Computed values

zinc-blende silicon carbide, chromium-on-silicon substitution, 3C polytype, charge +1, spin 1/2, about D2d symmetry, nucleus: Cr with 4 C at 1.89 to 1.90 Å, part of the defect and with the most spin
functional: PBEsol on HSE06 geometries
Voronoi atomic spin population ρ: 1.079 electrons

GaAs (gallium arsenide), interstitial iridium atom, charge +2, spin 1/2, about Cs symmetry, nucleus: Ga with 4 As at 2.46 to 2.47 Å, 4.14 Å from the atom with the most spin
functional: PBEsol on HSE06 geometries
Voronoi atomic spin population ρ: 0.021 electrons

Si (silicon), complex formed by arsenic on a lattice site and sulfur on a lattice site, charge 0, spin 1/2, about Cs symmetry, nucleus: Si with 4 Si at 2.35 to 2.37 Å, 3.75 Å from the atom with the most spin, mean of 2 alike
functional: DD-PBE0 on HSE06 geometries
remark: the cell is far too small for this state
Voronoi atomic spin population ρ: 0.014 electrons

monoclinic HfO2 (space group P21/c), Te on O's site, charge -1, spin 1/2, on the O site with 3 Hf at a mean 2.08 Å, about C1 symmetry, nucleus: Hf with 6 O at 2.10 to 2.24 Å and 1 Te at 2.58 Å, with the most spin
functional: DD-PBE0 on HSE06 geometries
Voronoi atomic spin population ρ: 0.357 electrons

diamond-cubic Ge (space group Fd-3m), Cu on Ge's site, at the measured lattice, charge -1, spin 1, about C3v symmetry, nucleus: Ge with 4 Ge at 2.45 Å, 6.2 Å from the atom with the most spin, mean of 3 alike
functional: PBEsol on HSE06 geometries
remark: the ground state is unsure; probably depends on the cell's size; sensitive to the k-mesh
Voronoi atomic spin population ρ: 0.018 electrons

corundum (alumina), complex formed by a carbon-on-oxygen substitution and a hafnium-on-aluminum substitution, charge 0, spin 1/2, about C1 symmetry, nucleus: Hf with 5 O at 1.99 to 2.15 Å and 1 C at 2.05 Å, part of the defect, 2.05 Å from the atom with the most spin
functional: r2SCAN on HSE06 geometries
Voronoi atomic spin population ρ: 0.068 electrons

zinc-blende InP (space group F-43m), P on In's site, charge +1, spin 1/2, about C3v symmetry, nucleus: In with 4 P at 2.54 to 2.61 Å, 6.44 Å from the atom with the most spin, mean of 3 alike
functional: PBEsol on HSE06 geometries
remark: its structure isn't quite that of the measured centre
Voronoi atomic spin population ρ: 0.016 electrons

monoclinic ZrO2 (space group P21/c), Hf on Zr's site next to Ti on Zr's site, charge -2, spin 1, about C1 symmetry, nucleus: Hf with 7 O at 2.08 to 2.27 Å, part of the defect, 3.4 Å from the atom with the most spin
functional: HSE06
Voronoi atomic spin population ρ: 0.008 electrons
atomic d spin population ρd (PAW sphere): 0.008 electrons